SrAs (space group P-62m)
functional: r2SCAN meta-GGA
remark: signs depend on the cell's orientation
second-harmonic coefficient (d11): -3.98 pm/V

titanium triselenide (TiSe$_3$) (space group P2$_1$/m), conduction-band electrons
functional: r2SCAN with spin–orbit coupling
remark: The undoped crystal's own electrons and holes change the coefficient by 10 μV/K or more up to 10¹⁹ per cm³ at 300 K, up to 10²⁰ at 600 K and up to 10²⁰ at 900 K, and the second set's often at heavier doping and lower temperature too. Those values hang on the gap, and on giving electrons and holes the same relaxation time. r2SCAN usually makes a gap too narrow. HSE06 gives these bands a gap of 0.46 eV
Seebeck coefficient at 300 K (doping 1e+18 per cm³): -183 μV/K
Seebeck coefficient at 300 K (doping 1e+19 per cm³): -348 μV/K
Seebeck coefficient at 300 K (doping 1e+20 per cm³): -222 μV/K
Seebeck coefficient at 300 K (doping 1e+21 per cm³): -67 μV/K

Rb2LiVO4 (space group Cmc21), holes
functional: r2SCAN with spin–orbit coupling
remark: The holes are so heavy that they may hop rather than move in bands, which the calculation assumes
Seebeck coefficient at 300 K (doping 1e+18 per cm³): 739 μV/K
Seebeck coefficient at 300 K (doping 1e+19 per cm³): 541 μV/K
Seebeck coefficient at 300 K (doping 1e+20 per cm³): 345 μV/K
Seebeck coefficient at 300 K (doping 1e+21 per cm³): 159 μV/K

strontium monoaluminate (SrAl$_2$O$_4$) (space group P2$_1$)
functional: r2SCAN meta-GGA
powder d: 0.15 pm/V
largest d with pump and harmonic polarised alike: 0.27 pm/V
Miller ratio: 0.028 pm/V